Computed values

The (1 0 0) facet of Cs₂In₂SiSe₆ [I4/mcm] was studied in r2SCAN+rVV10, where its surface energy σ equals 0.21 J/m^2.